Calculated properties

Within GGA-PBE, Ti3CoPd2Ge3 in Amm2 (remark: doubtful: it includes the strain energy of another functional's geometry) is found to have an energy of mixing from TiPdGe and TiCoGe in the P31m structure of 9.900 meV/atom.